Computed values

a single Ni adatom on Ru(0001) under 3% of biaxial compression by RPBE (remark: the same calculation in r2SCAN+rVV10 missed its lab check on metal adatoms) => adsorption energy from the free atom (negative if bound) -3.531 eV